Computed values

r2SCAN predicts that cubic Ti₇SiN₈ (space group Fm3̄m, no. 225) has a modulus of rigidity of 179 GPa and a modulus of elasticity in tension of 445 GPa.